Computed values

compound; symmetry; method; result
Rb3V5O14; P31m; r2SCANh; "calculated least direct gap 3.32 eV; density 3.52 g/cm³; energy above competing phases -13 meV/atom"
half-Heusler TiPtSn; -; hybrid DFT (HSE06); "calculated least direct gap 2.21 eV; calculated band gap with spin-orbit coupling 1.27 eV"
monoclinic Ag₂HgSnTe₂S₂; C2; hybrid DFT (HSE06); "calculated least direct gap 0.65 eV; calculated band gap with spin-orbit coupling 0.55 eV"
monoclinic BN₄S₄F₃; P2₁/c; hybrid DFT (HSE06); calculated least direct gap 2.47 eV